OH adsorbed on hydroxylated rutile SnO2(110), with 4.7 terminal OH and 4.7 bridging OH per nm², coverage 0.78 per nm², intact | RPBE-D3//r2SCAN+rVV10 (remark: not checked against measurements; depends on the slab's thickness; at best metastable, as a reacted form is lower in r2SCAN+rVV10) | E_ads (negative for stable adsorption): -0.52 eV